DFT results

Calculations on GaMoTa2 (space group P4/mmm) with HSE06 yield a calculated electronic band gap of 0.00 eV.